Simulation summary

Compound; Space group; System; Functional; Remark; Result
Pca2₁ HfO2 with La on 6.25% and Nb on 6.25% of the cation sites; -; unstressed, one Hf28La2Nb2O64 special quasi-random structure, single-domain, long axis labelled 1, positive 3 along the polarization relative to the fluorite parent phase; DFT (LDA); not checked against measurements; "piezoelectric stress constant e33 -1.67 C m⁻²; piezoelectric stress constant e31 -1.48 C m⁻²; piezoelectric stress constant e32 -1.37 C m⁻²; piezoelectric stress constant e15 -0.18 C m⁻²; piezoelectric stress constant e24 0.77 C m⁻²"
InGaZnO4 in the amorphous phase; -; "O atom (bonded to 1 Ga and 3 Zn; 3.02 Å from the defect) at interstitial H (charge -1; as H on metal; nearest metals Zn at 1.6 Å, Ga at 1.8 Å, Ga at 2.7 Å, In at 3.1 Å and Ga at 3.3 Å)"; HSE06 on r2SCAN geometries; "such values missed their lab check; a learned potential made the glass; usually not the lowest form at this charge"; ¹⁷O QCC (C_Q) -2.28 MHz
MoO2(ads) → MoO(ads) + O(ads) on tetragonal MoSi2(112) (Si termination, Si precoverage 16.9 nm⁻²); -; cell cross-section 1.24 nm^2; RPBE//rev-vdW-DF2; "this method puts whole depositions too far uphill; the surface itself rearranges; the layer rearranges into a lower form than its reference; the layer has a lower arrangement that the search missed"; reaction energy relative to isolated adsorbed species, without coadsorbate interactions -0.26 eV
tetragonal barium titanate; -; ruthenium replacing titanium (Ru_Ti), μi = μi(pure element) for every species; rev-vdW-DF2 with HSE06 band edges; "the perfect host is probably unstable at 0 K; not checked against measurements"; "defect formation enthalpy with the Fermi energy at midgap 6.54 eV; ground-state defect charge for EF − EV = Eg/2 1 e"
H transfer from adsorbed NH3 to adsorbed acac, giving Hacac* + NH2*, on Rh(111); -; Hacac: acetylacetone (enol), acac: acetylacetonate; rev-vdW-DF2; -; "nitrogen-hydrogen distance in the activated complex (bond being broken) 1.76 angstrom; TS O···H distance (bond formation) 1.02 angstrom; TS imaginary mode frequency with a frozen slab (absolute value) 218 cm^-1; net Bader charge of the adsorbate at the transition state -0.66 e; ZPE(TS) − ZPE(reactant state) -0.05 eV"
(NH2 + H)/Si(100)-(2×1) with one pair on every dimer and all pairs oriented alike along the row; -; "band of the wag of NH2 bonded to Si (mixed with the Si-N stretch of NH2 bonded to Si; 3 modes per cell) at the reacting site before the step N-H* + SiMe3(NMe2) → N-SiMe3* + HNMe2, supercell cross-section 1.2 nm²"; r2SCAN+rVV10; less sure, as it couples to atoms that were held; contribution of the assigned motion to the band 65 %
Ga-Zn-O in the amorphous phase (Ga:Zn at. ratio 1:2); -; "O atom (bonded to 1 Ga and 3 Zn; 3.19 Å from the defect) at interstitial H (charge +1; as a hydroxyl; nearest metals Zn at 2.5 Å, Zn at 2.7 Å, Zn at 2.8 Å, Ga at 2.8 Å and Ga at 3.1 Å)"; DFT (r2SCAN); "not checked against measurements; a learned potential made the glass; includes a lasting rearrangement of the glass; without the cell's charged background, about 0.2 eV higher per unit of positive charge; with the core hole its sign may differ"; "ΔEB(O 1s, initial state) with respect to the pristine-film O average -0.11 eV; initial-state O 1s core-level shift (CLS) from the same atom's binding energy in the pristine structure -0.01 eV"
cubic PdAl2; No. 225; -; rev-vdW-DF2; counts from a falsely ferromagnetic state of an element; ΔfH at T = 298 K within the harmonic approximation -0.628 eV/atom
isolated neutral Ti–Ti atom pair; -; for the lowest-energy unrestricted determinant found; scalar-relativistic Hartree-Fock; unlike r2SCAN's; "number of excess majority-spin electrons at a distance of 1 Å 2; number of excess majority-spin electrons at a distance of 1.1 Å 2; number of excess majority-spin electrons at a distance of 1.2 Å 2; number of excess majority-spin electrons at a distance of 1.3 Å 2; number of excess majority-spin electrons at a distance of 1.4 Å 2; number of excess majority-spin electrons at a distance of 1.5 Å 2"
neutral complex [Ru(C6H4O2)(H2O)4] in water; -; "octahedral, singlet, ligand bound by 2 phenolic O; ligand, in any protonation state: catecholate"; ωB97M-V/SMD//B3LYP-D4 with no outer waters; -; "intrinsic atomic orbital partial charge on ruthenium 0.87 e; intrinsic atomic orbital charge on the catecholate ligand -1.45 e; mean q_IAO per H₂O ligand 0.15 e; most positive IAO partial charge among the hydrogen atoms 0.431 e"
amorphous SiO2 after drying, with 1.4 free OH/nm² and exposed, strained Si centers; -; "F atom (in F5W; bonded to W; one of 5 alike) of reacted WF6 (split into F5W (on O) and F (on Si)), surface coverage 0.69 nm⁻²"; PBEsol ΔSCF on r2SCAN+rVV10 geometries; "not checked against measurements; one small patch, and a learned potential made the glass; the surface is metastable, as it has a lower form; other products may be lower; less sure, as electrons probably drifted into a level that the hole pulls down"; F 1s binding energy shift relative to F bonded to W in gas-phase WF6 -1.39 eV
missing Mo atom in an unsupported single layer of 2H-MoS2 under an in-plane biaxial tensile strain of 4%; -; -; r2SCAN+rVV10 + spin-orbit coupling; such values missed their lab check; "double acceptor level (1-/2-) above Ev 1.46 eV; double acceptor level (1-/2-) below Ec -0.58 eV; (-1/-2) transition level referenced to vacuum -4.44 eV"
fluorinated (010)-oriented beta-phase Ga2O3, fluorine areal density 11.6×10¹⁴ cm⁻²; -; ligand transfer F* + SnCl4 → Cl* + SnFCl3, which hands Cl to a top Ga atom (originally bonded to 3 F and 2 O), 1.37 nm^2 surface supercell; transition-state theory on RPBE//r2SCAN+rVV10; "r2SCAN+rVV10 missed its lab check on barriers; a higher saddle may lie on the way; a lower path may exist; the barrier may be largely the molecule's release from another site; the products lie above the transition state; the surface is metastable, as it has a lower form"; "log10 of the gas-surface reaction rate per open site in s⁻¹ at 1 Torr and 150 °C, gas phase as the initial state -11.7; log10 of the gas-surface reaction rate per open site in s⁻¹ at 1 Torr and 250 °C, gas phase as the initial state -9.4; log10 of the gas-surface reaction rate per open site in s⁻¹ at 1 Torr and 350 °C, gas phase as the initial state -7.9"
shorted MIM structure with TiN(001) plates and a (001)-oriented P4mm BaTiO3 insulator; -; 17 cation planes thick, ending in TiO2, rock-salt TiN strained to fit the film, abrupt single-domain model, planes counted from the interface that the polarization points away from; r2SCAN+rVV10; "not checked against measurements; the electrode is strained by up to 6.1%"; "out-of-plane polar shift between the cation and anion sublattices at cation layer 1 0.13 angstrom; out-of-plane polar shift between the cation and anion sublattices at cation layer 2 0.11 angstrom; out-of-plane polar shift between the cation and anion sublattices at cation layer 3 0.13 angstrom; out-of-plane polar shift between the cation and anion sublattices at cation layer 4 0.11 angstrom; out-of-plane polar shift between the cation and anion sublattices at cation layer 5 0.13 angstrom; out-of-plane polar shift between the cation and anion sublattices at cation layer 6 0.10 angstrom"
otherwise H-covered Ge(001)-2×1; -; "reaction C2H2(g) → C2H2* (addition to dangling bonds; one C atom bonds to each site) at the two atoms of one dimer (bare Ge and bare Ge), 2.56 nm² cell"; r2SCAN+rVV10; not checked against measurements; "E_ads of the unreacted molecule (negative = bound) -0.49 eV; E(product) − E(separated reactants) -2.16 eV"
the reaction BCl* + H* → HCl* + B* on Ru(0001); -; -; r2SCAN+rVV10//rev-vdW-DF2; "the same calculation in rev-vdW-DF2 missed its lab check; only an estimate, as no saddle converged"; ΔE‡ from the separately adsorbed reactants 2.13 eV